Calculated properties

Q: What does HISS give for a complex of a tungsten atom occupying a hafnium lattice site and a vacancy on the hafnium sublattice (WHf–VHf) in baddeleyite-type hafnium oxide (net magnetization 0 μB (q = 0), 1 μB (q = -1)) (remark: one charge is never the lowest (negative U); one vibration describes it poorly; from an extrapolated curve; such values missed their lab check)?
A: The Huang-Rhys parameter for charge state 0, from the relaxed geometry of charge state -1 is 53.

Q: What does r²SCAN give for a complex of a calcium atom occupying a gallium lattice site and a vacancy on the gallium sublattice (CaGa–VGa) in beta-gallium oxide (No. 12) (Ga sites: CN = 4 to O, d_avg = 1.84 Å, and CN = 4 to O, d_avg = 1.84 Å, M = 3 μB (q = +3), 4 μB (q = +2)) (remark: it has rearranged away from the named sites; the same atoms are lower as another defect; the spin is unsure; one charge is never the lowest (negative U); one vibration describes it poorly; one charge would lose its carrier to a band; from an extrapolated curve; such values missed their lab check)?
A: The Huang-Rhys parameter for charge state +3, from the relaxed geometry of charge state +2 is 48 and the Huang-Rhys parameter for charge state +2, from the relaxed geometry of charge state +3 is 130.

Q: What does r²SCAN give for a complex of a carbon atom occupying a silicon lattice site and a vacancy on the oxygen sublattice (CSi–VO) in low quartz (silica) (overall spin moment 1 μB when the defect charge is +1, 0 μB when it is 0, metastable arrangement when it is +1) (remark: one charge is never the lowest (negative U); one vibration describes it poorly; from an extrapolated curve; such values missed their lab check)?
A: The Huang-Rhys parameter for charge state +1, from the relaxed geometry of charge state 0 is 130.

Q: What does HISS give for a cadmium atom occupying a zirconium lattice site (CdZr) in m-zirconia (net magnetization 0 μB (q = 0), 1 μB (q = -1)) (remark: a lower electronic state was found; one charge is never the lowest (negative U); one vibration describes it poorly; from an extrapolated curve; such values missed their lab check)?
A: The Huang-Rhys parameter for charge state -1, from the relaxed geometry of charge state 0 is 140.

Task: estimate the HISS result for a complex of a lithium atom occupying a gallium lattice site and fluorine in an interstitial position (Li_{Ga}–F_{i}) in gallium nitride (net magnetization 0 μB (q = -1), 1 μB (q = -2)) (remark: a lower electronic state was found; one vibration describes it poorly; from an extrapolated curve; such values missed their lab check).
Answer: Huang-Rhys parameter for charge state -2, from the relaxed geometry of charge state -1 130

Q: What does HSE give for a complex of bismuth on a lattice site and tellurium on a lattice site (BiSi–TeSi) in silicon (net magnetization 1 μB (q = +2), 0 μB (q = +1)) (remark: one charge is never the lowest (negative U); it has rearranged away from the named sites; the pair isn't bound at some charges; one vibration describes it poorly; such values missed their lab check)?
A: The Huang-Rhys parameter for charge state +2, from the relaxed geometry of charge state +1 is 61, the accepting-mode phonon energy ħΩ for charge state +2, along the +2/+1 configuration coordinate is 6 meV, the Huang-Rhys parameter for charge state +1, from the relaxed geometry of charge state +2 is 52, the accepting-mode phonon energy ħΩ for charge state +1, along the +2/+1 configuration coordinate is 10 meV and the emission FWHM at 0 K for electron capture in charge state +2 is 0.09 eV.